* a-InGaZnO$_4$ obtained at a quenching rate of 270 K ps⁻¹, Ga atom (neighbours O at 1.84, 1.90 and 1.92 Å; H at 1.61 Å; nearest metal Zn at 3.08 Å; 1.62 Å from the defect) at an O vacancy holding two H (charge 0; as two H on metals; the missing O was bonded to 2 Ga and 1 Zn; nearest metals Zn at 1.8 Å, Ga at 2.0 Å, Ga at 2.2 Å, In at 3.6 Å and Zn at 3.7 Å): LAK on r2SCAN geometries (remark: such values missed their lab check; a learned potential made the glass; includes a lasting rearrangement of the glass) quadrupole coupling C_Q of ⁷¹Ga 34.3 MHz, field-gradient asymmetry η 0.11
* amorphous GaZnO_x (Ga/Zn = 2/1), Ga atom (bonded to 6 O; 2.93 Å from the defect) at interstitial H (charge -1; as a hydroxyl; nearest metals Zn at 2.4 Å, Zn at 2.5 Å, Zn at 2.6 Å, Zn at 2.8 Å and Ga at 2.8 Å): LAK on r2SCAN geometries (remark: such values missed their lab check; a learned potential made the glass; metals trap two of the electrons, and in HSE06 such forms are almost never as stable as charge +1; includes a lasting rearrangement of the glass) quadrupole coupling C_Q of ⁷¹Ga -14.3 MHz
* amorphous InGaO_x (In/Ga = 1/5), Ga atom (bonded to 6 O; 3.36 Å from the defect) at an O vacancy holding two H (charge +2; as one H on metal and a hydroxyl; the missing O was bonded to 1 In and 3 Ga; nearest metals Ga at 1.9 Å, Ga at 2.2 Å, Ga at 2.3 Å, In at 2.5 Å and Ga at 3.6 Å): HSE06 on r2SCAN geometries (remark: such values missed their lab check; a learned potential made the glass) quadrupole coupling C_Q of ⁷¹Ga 14.9 MHz
* amorphous InGaZnO_x (In/Ga/Zn molar ratio 1/1/2), Ga atom (bonded to 4 O; 3.05 Å from the defect) at interstitial H (charge -1; as H on metal; nearest metals Zn at 1.7 Å, In at 2.0 Å, Zn at 2.5 Å, Ga at 3.1 Å and Zn at 3.1 Å): HSE06 on r2SCAN geometries (remark: such values missed their lab check; a learned potential made the glass; usually not the lowest form at this charge; the sign means little, as η is near 1) quadrupole coupling C_Q of ⁷¹Ga 16.7 MHz